First-principles data

DD-r2SCAN predicts that F on O's site next to Sn on Si's site in alpha-quartz SiO2 (P3221) (net spin 0 μB at charge +1 and 1 μB at charge 0, in a metastable form at charge +1) (remark: it has rearranged away from the named sites; such values missed their lab check) has a reorganisation energy λ for q = +1, starting at the q = 0 equilibrium geometry of 2.13 eV and a reorganisation energy λ for q = 0, starting at the q = +1 equilibrium geometry of 2.43 eV.

CCSD(T)//ωB97X-D3(BJ) gives the dissociation of gaseous W(CO)3(N2) into W(CO)3 and N2 (remark: not checked against measurements) a dissociation energy at 0 K of 0.93 eV.